MoTiW2S8 (P3m1) by PBEsol+DMFT => long-time d-shell moment in the paramagnet (maximum over sites) 0.061 μ_B, largest instantaneous d-shell magnetic moment 1.733 μ_B, quasiparticle mass renormalization 1.065
SmNi2P2 (Fmmm), +2% biaxial strain in the (001) plane by PBEsol+DMFT => long-time d-shell moment in the paramagnet (maximum over sites) 0.022 μ_B, largest instantaneous d-shell magnetic moment 0.973 μ_B, quasiparticle mass renormalization 1.159